Au2B2SeS3 (C2)
functional: DFT (r2SCAN)
effective electron mass at 7° to the c direction: 0.24 m₀
effective electron mass at 7° to the a* axis: 0.34 m₀
electron effective mass me* along the b direction: 0.36 m₀

cubic lead manganite
functional: r2SCAN+U
net magnetic moment μ: 0.60 μB/atom

VO(PO4) (P4/n)
functional: r2SCAN+rVV10
bulk modulus B: 56 GPa

W3Mo5 (Cmmm)
functional: DFT (r2SCAN)
CIELAB lightness L*: 80
CIE 1976 a* coordinate: 0.00
colour coordinate b*: -1
metric chroma C*ab: 1